Relaxed structures from a DFT study of interstitial H in amorphous In-La oxide (In:La = 5:1)

They can include metastable forms and reference structures, such as a clean host or a free molecule. Learned potentials proposed many of the starting structures, and made any amorphous part.

A periodic cell (HIn50La10O90, charge +1), relaxed in r2SCAN:
151
Lattice="12.8158 0 0 0 12.8158 0 0 0 12.8158" pbc="T T T"
O 11.502 11.49 0.167
In 9.44 8.055 0.383
O 8.413 9.858 0.467
O 1.296 10.36 0.524
O 2.645 12.692 0.649
O 6.181 7.923 0.754
In 7.274 0.763 1.03
O 4.292 3.684 1.018
In 0.43 12.428 1.028
In 3.45 1.722 1.224
In 4.085 7.875 1.196
In 9.682 11.343 1.179
O 2.012 7.343 1.359
In 6.48 10.097 1.36
O 9.925 4.399 1.619
O 11.407 7.822 1.644
In 11.56 5.724 1.731
O 12.479 1.487 1.777
O 6.88 5.322 1.861
O 4.198 9.923 1.869
O 5.368 1.358 1.968
In 10.237 2.261 1.979
In 6.098 3.41 2.069
La 2.53 5.061 2.15
O 7.985 2.376 2.17
O 0.227 4.366 2.227
O 8.721 7.309 2.261
O 7.002 11.919 2.371
La 0.83 9.034 2.571
O 2.337 2.639 2.732
In 6.595 7.248 2.818
O 0.077 11.405 2.914
O 9.693 0.476 3.038
O 9.841 10.468 3.038
In 8.728 5.199 3.077
O 4.46 7.266 3.27
In 10.105 8.359 3.403
O 6.548 9.271 3.389
In 0.282 2.467 3.515
In 5.66 0.243 3.676
O 10.771 6.008 3.883
In 11.105 12.046 3.888
O 10.945 2.744 4.048
In 4.444 9.596 3.974
O 5.485 3.402 4.119
O 11.94 8.79 4.304
O 2.366 10.253 4.317
O 3.741 0.746 4.378
O 2.84 4.861 4.524
O 7.378 6.152 4.457
O 1.591 7.487 4.535
In 3.499 2.787 4.65
In 8.941 1.687 4.699
O 12.515 0.584 4.784
O 8.576 3.77 4.795
In 1.085 11.817 4.778
La 7.829 10.84 4.867
O 5.261 11.321 4.869
In 12.488 6.826 5.02
O 7.176 0.644 5.072
O 1.349 2.619 5.318
In 3.76 6.547 5.274
O 9.15 8.639 5.296
In 10.667 4.317 5.404
In 6.599 4.301 5.611
O 10.205 11.473 5.653
O 12.626 4.966 5.839
H 9.759 6.744 5.801
O 3.888 8.58 5.794
In 1.757 8.966 6.039
In 7.493 7.402 6.133
In 3.846 12.352 6.071
In 11.065 9.505 6.231
O 0.225 10.474 6.273
In 1.74 4.413 6.432
O 9.474 6.008 6.375
O 5.593 6.052 6.381
O 6.614 9.344 6.415
O 1.825 12.71 6.551
In 0.325 1.363 6.721
O 3.777 3.573 6.76
O 11.831 7.623 6.842
O 9.134 1.451 6.944
O 2.572 6.188 7.182
O 4.836 0.819 7.346
In 6.967 0.927 7.305
O 7.864 11.773 7.285
O 6.996 3.25 7.42
O 10.841 3.835 7.516
In 4.814 9.319 7.536
O 3.577 10.987 7.652
In 9.979 12.33 7.656
O 9.989 10.063 7.94
O 1.224 2.947 8.009
In 10.79 6.24 8.043
O 11.991 0.242 8.066
O 1.583 8.935 8.108
O 7.637 7.655 8.157
In 7.802 9.838 8.201
In 3.604 2.335 8.347
In 8.944 3.27 8.293
La 1.087 11.234 8.491
La 4.855 5.677 8.67
In 1.661 7.065 8.909
O 4.367 7.898 8.923
In 12.405 3.723 8.954
O 12.627 5.813 9.191
O 5.87 10.468 9.208
In 4.536 12.182 9.194
O 2.787 0.709 9.256
O 6.33 0.59 9.428
O 9.335 5.138 9.383
O 10.42 7.621 9.579
O 9.55 11.943 9.836
O 4.659 3.398 9.988
In 8.357 6.998 9.982
In 10.305 9.806 10.002
O 8.592 2.359 10.138
O 12.264 10.711 10.125
O 2.874 5.854 10.169
O 8.182 9.338 10.294
O 6.323 6.469 10.506
O 11.685 2.909 10.609
In 6.502 2.373 10.702
O 3.165 11.463 10.787
La 5.463 8.684 10.858
In 11.769 6.864 11.006
O 0.744 7.941 10.986
La 7.397 11.824 10.984
La 10.897 0.557 11.132
In 2.305 0.509 11.281
La 9.442 4.066 11.759
In 3.631 4.202 11.76
O 0.343 0.624 11.883
O 10.931 8.757 11.858
In 12.719 9.864 11.94
In 2.255 6.894 11.993
O 6.235 0.847 12.076
O 2.609 2.366 12.119
O 6.994 3.867 12.139
O 8.638 6.506 12.074
O 3.476 8.695 12.112
O 5.633 10.69 12.332
O 11.57 5.371 12.386
O 1.768 4.905 12.6
In 6.517 5.875 12.579
La 0.156 3.126 12.655
O 4.327 6.08 12.685
O 8.865 12.737 12.717
O 10.561 2.268 12.779
In 3.445 10.763 12.797

A periodic cell (HIn50La10O90, charge +1), relaxed in HSE06:
151
Lattice="12.8158 0 0 0 12.8158 0 0 0 12.8158" pbc="T T T"
O 10.557 2.281 0
O 11.525 11.492 0.13
In 9.458 8.008 0.39
O 8.412 9.787 0.49
O 1.29 10.344 0.522
O 2.642 12.683 0.666
O 6.163 7.908 0.768
In 7.274 0.728 1.04
O 4.296 3.677 1.044
In 0.439 12.416 1.026
In 9.719 11.25 1.097
In 4.079 7.869 1.195
In 3.449 1.708 1.253
O 2.024 7.33 1.356
In 6.483 10.087 1.365
O 9.91 4.416 1.639
O 11.389 7.797 1.649
In 11.554 5.708 1.743
O 12.507 1.471 1.768
O 6.878 5.321 1.867
O 4.202 9.911 1.862
O 5.367 1.35 1.979
In 10.197 2.289 2.01
O 7.967 2.389 2.071
In 6.099 3.408 2.09
La 2.515 5.05 2.143
O 0.234 4.364 2.188
O 8.717 7.31 2.279
O 6.977 11.91 2.384
La 0.816 9.019 2.572
O 2.345 2.644 2.74
In 6.586 7.245 2.82
O 0.044 11.387 2.904
O 9.84 10.499 3
O 9.674 0.555 3.136
In 8.725 5.222 3.091
O 4.462 7.271 3.276
In 10.089 8.388 3.391
O 6.538 9.268 3.388
In 0.286 2.45 3.5
In 5.671 0.247 3.691
O 10.776 6 3.888
In 11.08 12.067 3.87
O 10.991 2.781 4.043
In 4.435 9.596 3.961
O 5.491 3.421 4.133
O 11.912 8.789 4.292
O 2.344 10.23 4.291
O 3.786 0.782 4.408
O 2.852 4.874 4.522
O 7.37 6.16 4.468
O 1.544 7.491 4.527
In 3.502 2.807 4.651
O 12.523 0.563 4.77
In 8.96 1.686 4.791
O 8.586 3.759 4.778
In 1.047 11.77 4.771
La 7.815 10.838 4.869
O 5.234 11.318 4.868
In 12.457 6.839 5.035
O 7.18 0.637 5.09
O 1.345 2.623 5.298
In 3.786 6.534 5.287
O 9.13 8.662 5.273
In 10.687 4.322 5.403
In 6.617 4.305 5.613
O 10.199 11.463 5.634
H 9.765 6.723 5.787
O 3.889 8.575 5.782
O 12.623 4.992 5.862
In 1.766 8.944 6.019
In 7.499 7.412 6.132
In 3.843 12.369 6.074
In 11.042 9.508 6.217
O 0.222 10.434 6.261
In 1.725 4.402 6.427
O 5.603 6.036 6.406
O 9.477 5.995 6.359
O 6.621 9.345 6.429
O 1.821 12.675 6.513
In 0.35 1.348 6.696
O 3.738 3.55 6.769
O 11.775 7.629 6.84
O 9.144 1.432 6.971
O 2.565 6.177 7.175
In 6.974 0.907 7.314
O 7.88 11.768 7.295
O 4.848 0.806 7.356
O 7.02 3.222 7.389
O 10.804 3.835 7.513
In 4.817 9.357 7.512
O 3.576 11.003 7.658
In 9.999 12.314 7.658
O 10.008 10.079 7.946
O 12.019 0.189 8.003
O 1.15 2.947 7.979
In 10.741 6.262 8.054
O 7.765 7.679 8.126
O 1.581 8.906 8.08
In 7.819 9.841 8.201
In 8.928 3.283 8.305
In 3.665 2.337 8.362
La 1.053 11.202 8.441
La 4.812 5.727 8.699
In 12.358 3.72 8.943
In 1.589 7.041 8.879
O 4.453 7.94 8.899
O 12.583 5.81 9.182
O 5.879 10.502 9.212
In 4.53 12.189 9.202
O 2.821 0.744 9.28
O 6.325 0.612 9.433
O 9.317 5.151 9.385
O 10.416 7.622 9.61
O 9.583 11.961 9.855
O 4.661 3.419 10.008
In 8.35 7.01 9.988
In 10.313 9.811 10.005
O 8.592 2.385 10.144
O 2.852 5.919 10.132
O 12.292 10.657 10.101
O 8.188 9.37 10.282
O 6.326 6.531 10.508
O 11.688 2.907 10.618
In 6.515 2.388 10.712
O 3.197 11.496 10.818
La 5.468 8.728 10.854
In 11.76 6.862 11.019
O 0.732 7.917 11.008
La 7.401 11.852 10.957
La 10.891 0.572 11.186
In 2.303 0.513 11.289
La 9.436 4.072 11.773
In 3.649 4.173 11.802
O 0.347 0.63 11.881
O 10.933 8.77 11.874
In 12.741 9.844 11.92
In 2.272 6.887 11.977
O 6.288 0.858 12.072
O 6.999 3.919 12.08
O 8.635 6.501 12.072
O 3.49 8.695 12.114
O 2.626 2.347 12.154
O 5.657 10.699 12.345
O 11.551 5.376 12.391
O 1.786 4.894 12.574
In 6.511 5.893 12.576
La 0.153 3.121 12.659
O 4.327 6.062 12.667
O 8.867 12.689 12.734
In 3.451 10.761 12.809

A periodic cell (HIn50La10O90, charge -1), relaxed in r2SCAN:
151
Lattice="12.8158 0 0 0 12.8158 0 0 0 12.8158" pbc="T T T"
O 4.298 6.086 0
In 3.461 10.775 0.022
O 11.503 11.45 0.162
In 9.458 7.993 0.338
O 8.414 9.798 0.401
O 1.291 10.366 0.51
O 2.667 12.685 0.68
O 6.189 7.927 0.844
In 7.262 0.717 1.028
O 4.239 3.667 0.966
In 0.447 12.405 1.023
In 9.669 11.293 1.116
In 3.434 1.73 1.222
In 4.09 7.869 1.24
O 1.994 7.344 1.401
In 6.507 10.052 1.37
O 9.9 4.44 1.541
O 11.369 7.811 1.554
O 12.467 1.473 1.711
In 11.576 5.715 1.67
O 5.358 1.333 1.921
In 10.191 2.29 1.907
In 6.121 3.43 1.874
O 4.156 9.923 1.901
O 6.884 5.371 1.959
O 7.972 2.374 2.064
La 2.546 5.048 2.134
O 0.236 4.371 2.174
O 8.709 7.32 2.247
O 6.97 11.888 2.373
La 0.901 9.101 2.606
O 2.299 2.626 2.717
O 0.092 11.448 2.915
O 9.655 0.513 2.989
In 6.605 7.258 2.965
O 9.823 10.489 2.992
In 8.786 5.214 3.101
O 4.454 7.295 3.305
In 10.113 8.369 3.356
O 6.524 9.301 3.421
In 0.243 2.471 3.458
In 5.594 0.236 3.651
O 10.833 6.003 3.836
In 11.091 12.102 3.807
O 10.944 2.816 3.911
O 5.353 3.477 3.934
In 4.401 9.624 3.996
O 11.953 8.856 4.204
O 2.333 10.323 4.337
O 3.682 0.771 4.36
O 2.687 4.911 4.505
In 3.41 2.84 4.642
O 7.519 6.222 4.578
O 1.565 7.548 4.556
O 12.463 0.631 4.749
In 8.882 1.68 4.659
O 8.521 3.747 4.668
In 1.079 11.925 4.805
La 7.808 10.831 4.854
O 5.231 11.325 4.925
O 7.092 0.661 5.006
In 12.446 6.883 4.958
O 9.222 8.715 5.248
O 1.213 2.744 5.301
In 3.68 6.566 5.272
In 6.511 4.342 5.416
In 10.739 4.186 5.468
O 10.178 11.547 5.571
O 3.832 8.623 5.791
In 1.697 8.997 6.097
In 11.056 9.636 6.137
In 3.797 12.437 6.087
O 12.49 5.227 6.177
O 5.444 5.966 6.253
O 0.232 10.56 6.263
In 7.99 7.205 6.374
In 1.647 4.458 6.496
O 1.764 0.069 6.565
O 6.736 9.117 6.573
In 0.093 1.523 6.732
O 3.685 3.546 6.7
O 9.587 5.505 6.66
O 9.07 1.43 6.8
O 11.993 7.878 6.771
O 11.373 2.96 7.108
O 6.891 3.264 7.191
O 2.57 6.218 7.177
O 7.816 11.83 7.186
In 6.965 1.06 7.268
O 4.803 0.871 7.383
In 4.839 9.375 7.461
O 3.574 11.032 7.627
In 9.961 12.443 7.579
H 8.705 8.076 7.828
In 11.087 6.392 7.874
O 10.048 10.213 7.898
O 11.984 0.125 8.098
O 1.247 3.047 8.124
In 8.608 4.067 8.139
In 7.843 9.998 8.146
O 1.624 8.999 8.177
In 3.38 2.37 8.326
O 7.481 5.94 8.3
La 1.043 11.351 8.465
La 5.011 5.644 8.558
O 4.499 7.897 8.812
In 12.171 3.737 8.903
In 1.787 7.097 8.926
In 4.571 12.254 9.138
O 12.793 5.881 9.155
O 5.89 10.531 9.178
O 2.739 0.659 9.25
O 10.273 4.82 9.299
O 6.388 0.647 9.412
O 10.38 7.579 9.483
O 9.469 11.94 9.835
O 8.252 2.995 9.928
In 8.29 7.072 9.896
In 10.32 9.801 9.928
O 4.574 3.418 9.954
O 8.14 9.238 10.12
O 12.238 10.764 10.168
O 3.002 5.986 10.252
O 11.861 2.684 10.589
O 6.297 6.641 10.647
In 6.397 2.465 10.703
La 5.334 8.739 10.819
O 3.317 11.484 10.822
In 11.758 6.794 10.894
La 7.345 11.856 10.976
La 11.028 0.423 11.078
O 0.697 7.951 11.058
In 2.372 0.486 11.29
La 9.477 4.041 11.695
In 3.609 4.253 11.728
O 10.881 8.737 11.757
O 0.407 0.5 11.877
In 12.692 9.81 11.95
O 6.26 0.888 12.043
O 8.695 6.457 11.952
In 2.217 6.915 12.048
O 2.604 2.361 12.093
O 3.44 8.714 12.164
O 6.841 3.878 12.331
O 11.589 5.326 12.313
O 5.65 10.691 12.375
La 0.174 3.088 12.589
O 1.748 4.906 12.569
In 6.516 5.947 12.649
O 10.512 2.225 12.699
O 8.836 12.696 12.694

A periodic cell (HIn50La10O90, charge -1), relaxed in HSE06:
151
Lattice="12.8158 0 0 0 12.8158 0 0 0 12.8158" pbc="T T T"
O 4.274 6.078 0.016
In 3.47 10.78 0.032
O 11.522 11.451 0.13
In 9.47 7.942 0.339
O 8.412 9.727 0.42
O 1.281 10.355 0.51
O 2.671 12.679 0.686
O 6.171 7.919 0.871
In 7.266 0.694 1.039
O 4.244 3.658 0.971
In 9.7 11.202 1.035
In 0.461 12.393 1.022
In 3.436 1.723 1.234
In 4.081 7.873 1.248
O 2.003 7.344 1.403
In 6.511 10.046 1.373
O 9.878 4.469 1.554
O 11.35 7.786 1.55
O 12.525 1.459 1.696
In 11.57 5.698 1.684
O 5.358 1.328 1.923
In 10.154 2.336 1.947
In 6.12 3.434 1.883
O 4.161 9.923 1.898
O 7.957 2.387 1.98
O 6.879 5.376 1.976
O 0.252 4.374 2.119
La 2.539 5.041 2.109
O 8.707 7.327 2.267
O 6.95 11.885 2.382
La 0.892 9.091 2.61
O 2.319 2.637 2.718
O 0.059 11.431 2.907
In 6.601 7.262 2.973
O 9.829 10.528 2.951
O 9.644 0.608 3.095
In 8.787 5.244 3.119
O 4.459 7.313 3.316
In 10.108 8.406 3.332
In 0.266 2.467 3.437
O 6.522 9.305 3.422
In 5.598 0.242 3.656
O 10.839 6.003 3.839
In 11.066 12.128 3.792
O 11.019 2.891 3.877
O 5.376 3.476 3.944
In 4.399 9.627 3.984
O 11.935 8.851 4.192
O 2.318 10.306 4.314
O 3.718 0.796 4.379
O 2.707 4.92 4.484
In 3.426 2.855 4.633
O 8.53 3.738 4.64
O 7.511 6.231 4.599
O 1.527 7.551 4.567
O 12.472 0.616 4.728
In 8.859 1.685 4.74
In 1.04 11.88 4.799
La 7.793 10.836 4.858
O 5.209 11.323 4.921
O 7.077 0.652 5.027
In 12.414 6.896 4.98
O 9.207 8.747 5.208
O 1.222 2.738 5.282
In 3.693 6.554 5.275
In 6.521 4.344 5.422
In 10.771 4.185 5.47
O 10.176 11.534 5.558
O 3.843 8.62 5.779
In 1.722 8.989 6.08
In 11.033 9.632 6.128
In 3.794 12.453 6.087
O 12.506 5.231 6.17
O 5.426 5.928 6.27
O 0.227 10.515 6.253
In 8.038 7.223 6.358
O 1.757 0.028 6.531
In 1.647 4.445 6.478
O 6.758 9.135 6.589
In 0.108 1.511 6.696
O 3.659 3.516 6.692
O 9.584 5.469 6.663
O 9.071 1.401 6.832
O 11.888 7.855 6.77
O 11.405 2.94 7.085
O 6.935 3.246 7.165
O 2.569 6.201 7.17
O 7.822 11.834 7.191
In 6.959 1.051 7.289
O 4.8 0.863 7.395
In 4.854 9.4 7.433
O 3.582 11.035 7.622
In 9.975 12.427 7.577
H 8.773 8.04 7.79
In 11.046 6.372 7.903
O 10.037 10.208 7.901
O 12.004 0.087 8.028
O 1.243 3.051 8.117
O 1.612 8.964 8.147
In 8.585 4.085 8.169
In 7.84 10.02 8.152
In 3.372 2.383 8.335
O 7.481 5.943 8.347
La 1.017 11.326 8.423
La 5.01 5.702 8.581
O 4.575 7.937 8.79
In 12.16 3.7 8.898
In 1.743 7.064 8.898
In 4.561 12.267 9.136
O 12.767 5.873 9.158
O 5.899 10.574 9.189
O 2.748 0.674 9.261
O 10.281 4.779 9.286
O 6.374 0.672 9.419
O 10.363 7.551 9.521
In 8.268 7.086 9.924
In 10.325 9.796 9.926
O 9.495 11.947 9.857
O 8.239 3.019 9.953
O 4.562 3.438 9.969
O 8.149 9.241 10.086
O 12.259 10.715 10.136
O 3.003 6.044 10.227
O 11.858 2.663 10.595
In 6.392 2.493 10.715
O 6.283 6.707 10.683
La 5.329 8.79 10.809
O 3.352 11.518 10.848
In 11.761 6.786 10.908
La 7.341 11.9 10.957
La 11.015 0.434 11.143
O 0.686 7.932 11.09
In 2.362 0.487 11.291
La 9.463 4.045 11.72
In 3.608 4.238 11.746
O 10.876 8.755 11.766
O 0.408 0.483 11.869
In 12.706 9.801 11.929
O 6.318 0.91 12.04
O 8.685 6.442 11.954
In 2.238 6.919 12.038
O 2.604 2.346 12.114
O 3.457 8.724 12.17
O 6.817 3.922 12.309
O 11.562 5.326 12.316
O 5.678 10.702 12.384
O 1.753 4.905 12.531
La 0.172 3.083 12.593
O 10.514 2.241 12.746
In 6.488 5.963 12.661
O 8.838 12.654 12.715

A periodic cell (In50La10O90), relaxed in r2SCAN:
150
Lattice="12.8158 0 0 0 12.8158 0 0 0 12.8158" pbc="T T T"
O 4.296 6.066 0.007
In 3.442 10.75 0.04
O 11.469 11.408 0.203
In 9.462 8 0.382
O 8.415 9.804 0.44
O 1.269 10.336 0.521
O 2.645 12.661 0.7
O 6.18 7.905 0.846
O 4.221 3.642 0.978
In 0.424 12.373 1.039
In 7.267 0.712 1.082
In 3.418 1.705 1.236
In 9.648 11.307 1.213
In 4.074 7.844 1.256
O 1.981 7.322 1.416
In 6.498 10.025 1.402
O 9.905 4.394 1.543
O 11.365 7.795 1.574
O 12.459 1.457 1.716
In 11.57 5.693 1.667
O 5.345 1.307 1.944
In 10.224 2.238 1.903
In 6.106 3.397 1.889
O 4.165 9.903 1.919
O 6.873 5.337 1.968
O 7.979 2.326 2.205
O 0.222 4.341 2.185
La 2.531 5.02 2.152
O 8.701 7.293 2.27
O 6.966 11.86 2.404
La 0.878 9.074 2.62
O 2.291 2.596 2.742
O 9.682 0.418 2.935
O 0.093 11.42 2.94
In 6.589 7.23 2.955
In 8.779 5.17 3.092
O 9.787 10.425 3.074
O 4.442 7.278 3.32
In 10.098 8.302 3.413
In 0.235 2.444 3.474
O 6.528 9.266 3.468
In 5.559 0.187 3.665
O 10.831 5.98 3.838
O 10.916 2.758 3.918
O 5.329 3.451 3.945
In 11.103 12.057 3.856
In 4.389 9.596 4.015
O 11.933 8.823 4.237
O 3.653 0.72 4.387
O 2.331 10.286 4.358
O 2.677 4.89 4.528
O 7.486 6.174 4.547
In 8.816 1.674 4.564
O 1.571 7.527 4.577
In 3.392 2.805 4.662
O 8.525 3.747 4.7
O 12.471 0.6 4.77
In 1.109 11.911 4.821
La 7.815 10.812 4.875
O 7.058 0.653 5
In 12.456 6.845 4.963
O 5.243 11.278 4.972
O 1.199 2.724 5.319
In 3.673 6.547 5.287
In 6.486 4.33 5.406
O 9.222 8.606 5.357
In 10.712 4.134 5.48
O 10.176 11.495 5.609
O 3.859 8.604 5.829
In 1.696 8.973 6.12
In 3.816 12.418 6.132
O 12.47 5.194 6.191
In 11.077 9.6 6.179
O 5.455 5.973 6.272
In 7.939 7.164 6.327
O 0.237 10.547 6.285
In 1.641 4.439 6.514
O 1.771 0.043 6.599
O 9.591 5.527 6.649
O 9.049 1.431 6.742
In 0.088 1.495 6.749
O 3.68 3.529 6.715
O 12.06 7.859 6.792
O 6.852 9.014 6.776
O 11.362 2.931 7.126
O 6.879 3.345 7.231
O 2.579 6.193 7.206
O 7.782 11.873 7.155
In 6.964 1.107 7.276
O 4.815 0.879 7.41
In 4.855 9.338 7.508
In 9.942 12.459 7.557
O 3.61 11.013 7.665
In 11.133 6.355 7.856
O 9.951 10.106 7.89
O 11.956 0.093 8.109
O 1.237 3.025 8.14
In 8.599 4.159 8.136
O 7.573 6.214 8.22
O 1.644 8.993 8.2
In 3.37 2.362 8.349
In 7.799 10.161 8.265
La 1.054 11.331 8.486
La 4.996 5.639 8.569
In 12.161 3.702 8.919
In 1.785 7.088 8.948
O 4.488 7.877 8.865
O 12.797 5.854 9.171
O 5.876 10.534 9.246
In 4.576 12.262 9.176
O 2.738 0.647 9.271
O 10.276 4.822 9.303
O 6.404 0.651 9.447
O 10.339 7.566 9.417
O 9.403 11.89 9.799
O 8.165 3.144 9.927
In 10.31 9.77 9.917
O 4.562 3.413 9.976
In 8.306 7.058 10
O 8.126 9.187 10.117
O 12.204 10.748 10.184
O 2.997 5.969 10.268
O 11.823 2.647 10.598
O 6.309 6.543 10.646
In 6.378 2.463 10.735
O 3.313 11.476 10.848
In 11.732 6.773 10.874
La 5.341 8.683 10.869
La 11.014 0.367 11.084
O 0.675 7.931 11.06
La 7.313 11.855 11.072
In 2.35 0.464 11.31
La 9.481 4.018 11.715
In 3.583 4.237 11.742
O 10.857 8.681 11.736
O 0.38 0.461 11.885
O 8.693 6.44 12.015
In 12.657 9.78 11.969
O 6.261 0.89 12.093
O 2.576 2.341 12.109
In 2.19 6.899 12.063
O 3.43 8.69 12.178
O 11.578 5.31 12.307
O 6.851 3.813 12.414
O 5.638 10.656 12.401
La 0.163 3.064 12.589
O 1.729 4.891 12.584
O 10.487 2.177 12.692
In 6.505 5.892 12.673
O 8.827 12.682 12.736

A periodic cell (HIn50La10O90, charge +1), relaxed in r2SCAN:
151
Lattice="12.8158 0 0 0 12.8158 0 0 0 12.8158" pbc="T T T"
In 3.435 10.761 0.034
O 11.477 11.426 0.18
In 9.477 8.025 0.367
O 8.412 9.82 0.439
O 1.272 10.344 0.52
O 2.657 12.682 0.718
O 6.189 7.917 0.785
O 4.31 3.684 1.032
In 0.423 12.384 1.042
In 7.258 0.769 1.078
In 4.081 7.843 1.209
In 9.659 11.326 1.181
In 3.438 1.737 1.252
O 1.998 7.335 1.377
In 6.495 10.046 1.398
O 9.944 4.387 1.535
O 11.371 7.808 1.603
O 12.486 1.474 1.748
In 11.582 5.707 1.662
In 10.27 2.25 1.894
O 6.903 5.293 1.854
O 4.186 9.894 1.902
O 5.354 1.354 1.994
O 7.97 2.367 2.235
In 6.065 3.415 2.165
O 0.236 4.375 2.227
La 2.528 5.06 2.174
O 8.703 7.287 2.235
O 6.943 11.888 2.405
La 0.814 9.059 2.586
O 2.33 2.647 2.768
In 6.577 7.201 2.836
O 9.673 0.448 2.921
O 0.061 11.421 2.939
In 8.783 5.17 3.046
O 9.768 10.465 3.054
O 4.442 7.207 3.265
In 10.039 8.344 3.404
In 0.267 2.454 3.496
O 6.514 9.229 3.474
In 5.54 0.191 3.679
O 10.923 2.747 3.937
O 10.787 5.96 3.88
In 11.081 12.08 3.856
In 4.382 9.619 3.995
O 5.392 3.497 4.159
O 11.867 8.832 4.252
O 2.31 10.299 4.344
O 3.657 0.782 4.403
In 8.798 1.707 4.496
O 7.463 6.164 4.465
O 1.52 7.528 4.538
O 2.71 4.906 4.556
In 3.416 2.843 4.727
O 8.527 3.761 4.674
O 12.449 0.621 4.786
La 7.795 10.886 4.839
In 1.052 11.898 4.828
O 7.07 0.677 5.004
In 12.409 6.865 4.981
O 5.199 11.315 4.955
In 3.724 6.554 5.28
O 9.081 8.69 5.297
O 1.197 2.745 5.354
In 10.728 4.183 5.419
In 6.633 4.35 5.597
O 10.143 11.525 5.609
O 3.858 8.609 5.794
In 7.491 7.462 6.07
In 1.684 8.986 6.056
In 3.762 12.448 6.122
O 12.468 5.184 6.181
In 11.007 9.596 6.175
O 5.571 6.113 6.303
O 0.185 10.525 6.275
In 1.652 4.485 6.517
O 1.721 0.048 6.594
O 6.676 9.259 6.714
In 0.065 1.52 6.772
O 9.052 1.481 6.785
O 3.723 3.622 6.778
O 9.538 5.195 6.828
O 11.882 7.809 6.793
O 2.605 6.239 7.184
O 7.791 11.93 7.169
In 6.901 1.093 7.263
O 11.299 2.976 7.25
O 4.767 0.914 7.385
O 7.023 3.322 7.401
H 8.438 5.904 7.631
In 4.716 9.384 7.551
In 9.924 12.43 7.586
O 3.538 11.072 7.675
In 11.028 6.281 7.878
O 9.89 10.107 7.881
O 7.783 6.585 7.993
O 11.921 0.123 8.111
O 1.258 3.047 8.118
In 9.17 3.299 8.051
O 1.655 9.007 8.129
In 7.74 10.207 8.272
In 3.397 2.401 8.379
La 1.024 11.337 8.473
La 4.925 5.648 8.614
In 1.774 7.129 8.928
O 4.454 7.896 8.891
In 12.291 3.78 8.995
O 12.793 5.897 9.141
In 4.522 12.281 9.199
O 2.721 0.696 9.289
O 5.826 10.552 9.255
O 6.346 0.625 9.416
O 10.285 4.758 9.392
O 10.36 7.562 9.437
O 9.399 11.87 9.808
O 8.601 2.48 9.923
In 10.293 9.791 9.912
O 4.629 3.423 9.969
In 8.358 7.095 9.992
O 8.107 9.214 10.104
O 12.202 10.742 10.144
O 2.969 5.935 10.203
O 6.373 6.552 10.495
In 6.545 2.439 10.593
O 11.945 2.661 10.616
O 3.265 11.487 10.848
In 11.756 6.8 10.884
La 5.389 8.702 10.879
O 0.709 7.95 11.022
La 10.981 0.448 11.058
La 7.311 11.909 11.083
In 2.335 0.486 11.327
La 9.532 3.999 11.643
O 10.879 8.706 11.736
In 3.664 4.215 11.764
O 0.372 0.488 11.908
In 12.676 9.818 11.937
O 7.082 3.935 11.981
O 8.707 6.479 12.002
In 2.217 6.888 12.016
O 6.288 0.97 12.079
O 2.632 2.354 12.139
O 3.446 8.696 12.147
O 11.638 5.337 12.318
O 5.635 10.689 12.397
La 0.204 3.075 12.622
O 1.808 4.892 12.602
In 6.56 5.869 12.567
O 10.557 2.187 12.696
O 4.38 6.086 12.687
O 8.821 12.724 12.751
